At the r²SCAN+U+rVV10 level, K2CuVCl6 (C2) shows a volume of 23.3 Å³ per atom.
According to r²SCAN, La3Nb8O24 (C2/m) has a volume of 14.0 Å³ per atom.
According to r²SCAN, Sr4Ge5Si2 (P2/m) has a volume of 25.3 Å³ per atom.
According to r²SCAN, Zr3VPt12 (P4/mmm) has a volume of 15.9 Å³ per atom.
According to r²SCAN+rVV10, RbK3U2Te6 (C2/m) has a volume of 38.1 Å³ per atom.
At the r²SCAN level, Sc4Hf3O12 (P1) shows a volume of 11.6 Å³ per atom.
According to r²SCAN+U, Ac4Cu3MnO12 (Im-3m) has a volume of 12.1 Å³ per atom.
According to r²SCAN, Li3Ca2US6 (C2/m) has a volume of 20.8 Å³ per atom.